Calculated properties

With r2SCAN ΔSCF on r2SCAN+rVV10 geometries, we obtain for a Si atom (bonded to 4 O, and to N of the surface) of intact adsorbed Si(OEt)4 on bare TiN(100) (coverage 0.86 per nm²) (remark: not checked against measurements) an initial-state part of the Si 2p3/2 shift (relative to Si bonded to 4 O in gaseous Si(OEt)4, after adding the adsorbate-free surface's work function) of 0.95 eV. With r2SCAN ΔSCF on r2SCAN+rVV10 geometries, we obtain for a Si atom (in C6H18SbSi2Zn; bonded to 3 C and Sb; one of 2 alike) of the adsorbed product of the step O-ZnCl* + Sb(SiMe3)3 → O-Zn(Sb(SiMe3)2)* + SiMe3Cl (earlier: ZnCl2 binds at O-H and loses Cl as HCl) on α-cristobalite SiO2(101) with 4.9 single silanols per nm² (coverage 0.61 per nm²) (remark: its lab check passed, but had no case like this; the product may have lower forms) an initial-state term of ΔEB(Si 2p3/2) relative to the substrate line of -2.10 eV. With r2SCAN ΔSCF on r2SCAN+rVV10 geometries, we obtain for a Si atom (in C3H9Si; bonded to 3 C, and to N of the surface) of the adsorbed product of the step N-H* + SiMe3(NMe2) → N-SiMe3* + HNMe2 on θ-TaN(0001), with a full layer of NH in the places of the next N (coverage 1.12 per nm²) (remark: not checked against measurements; an idealized termination; the program warned about the relaxation's electronic state; the slab is probably too thin, so it may be 0.4 eV off; the product may have lower forms) an initial-state part of the Si 2p3/2 shift (relative to Si bonded to N and 3 C in gaseous SiMe3(NMe2), after adding the adsorbate-free surface's work function) of -0.55 eV.